Simulation summary

Calculations on BaSr3Cd4Sb4Br4 in Pm with r²SCAN0 (remark: doubtful: it includes the strain energy of another functional's geometry) yield an excess enthalpy over a mechanical mixture of R-3m SrCdSbBr and R-3m BaCdSbBr of -0.789 meV/atom.